compound	system	theory	remark	result
reaction Ni(Cp)* → Ni(cyclo[CCHCHCHCH])* + H* on Al/Ni-terminated NiAl(110) precovered with 3.2 I per nm²	A = 0.94 nm²	rev-vdW-DF2	this method missed its lab check on clean surfaces' barriers; an adsorbate's ring lies on the surface, and has nearly left its metal; the barrier may be too high, as the path starts above the reactants' lowest state	reverse activation energy relative to the separately adsorbed products 1.05 eV
Ca,Nb-codoped polar orthorhombic HfO₂ (Pca2₁) with 6.25% Ca and 12.5% Nb on the cation sites	fully relaxed, single Hf₂₆Nb₄Ca₂O₆₄ SQS	GGA-PBEsol	not checked against measurements	bulk modulus (Voigt–Reuss–Hill average) 204 GPa; Hill average of the shear modulus, μ_H 101 GPa